sodium magnesium oxide Na14Mg2O9 [No. 147] | r²SCAN + spin-orbit coupling | valence-band spin-splitting energy: 0.00 meV | k-linear spin-splitting coefficient of the valence band: 0.00 eV Å | spin splitting of the conduction band: 0.00 meV | spin-splitting coefficient α for conduction electrons: 0.00 eV Å
lead tin bromide PbSnBr4 [No. 12] | r²SCAN+rVV10 | energy above hull (E_hull): 48 meV per atom | E_coh per atom: 2.98 eV/atom | mass density: 5.19 g/cm^3 | formation energy E_f calculated with spin–orbit coupling (SOC): -0.843 eV/atom
ScTi2Pd8 intermetallic [No. 12] | r2SCAN meta-GGA | Sc-site Vzz: -1.19 ×10²¹ V/m² | Sc quadrupolar asymmetry parameter ηQ: 0.86 | Sc quadrupolar coupling magnitude: 6.33 MHz | highest zero-field quadrupole resonance frequency of the Sc nuclei: 1.25 MHz | Ti-site Vzz: 0.60 ×10²¹ V/m² | Ti quadrupolar asymmetry parameter ηQ: 0.95
K3SmNb2O8 [P-3m1] | r2SCAN meta-GGA | effective mass of holes in the a–b plane: 4.9 m0 | hole mass parallel to the c-axis: 5.0 m0
HfIrAl intermetallic [No. 63] | r2SCAN meta-GGA | ΔHf: -1.00 eV/atom
C24H24I6N12O2 [No. 2] | r²SCAN+rVV10 | calculated lowest direct bandgap: 1.97 eV | calculated Eg (with SOC): 1.65 eV
CeCrSbO6 [No. 163] | HSE06 hybrid DFT | max. abs. magnetic moment per Cr atom (within atomic spheres): 2.44 μ_B
scandium nickel rhodium germanide ScNiRhGe3 [No. 139] | r2SCAN meta-GGA | mean Bader charge on scandium atoms: 1.64 e | mean Bader charge on nickel atoms: -0.64 e | mean Bader charge on rhodium atoms: -0.71 e | mean Bader charge on germanium atoms: -0.10 e
lithium europium fluoride LiEuF3 [No. 221] | r2SCAN meta-GGA | magnetization M: 1.40 μ_B/atom
Ba2CmTaO6 [No. 148] | r2SCAN meta-GGA | energy above hull (E_hull): 0.0 meV per atom | E_coh per atom: 6.64 eV/atom | mass density: 8.45 g/cm^3 | total magnetization: 0.00 μB per formula unit | formation energy E_f calculated with spin–orbit coupling (SOC): -3.345 eV/atom
C10H10Cl3MnN2O [No. 2] | HSE06 hybrid DFT | calculated lowest direct bandgap: 2.57 eV
Ba2Be2PuO6 [R-3m] | r2SCAN meta-GGA | magnetization M: 0.36 μ_B/atom